Computed values

Calculations on Cd2 H1 Pd6(111) [Fm-3m] with r2SCAN yield a WF of 4.87 eV.
Calculations on Cu1 Ge4 Zr2(010) [Cmcm] with r²SCAN+rVV10 yield a WF of 4.30 eV.
With r2SCAN, we obtain for Hf3 Si2(211) [P4/mbm] a WF of 3.85 eV.
Calculations on Al2 Gd3 Ni6(111) [Im-3m] with r2SCAN yield a WF of 3.66 eV.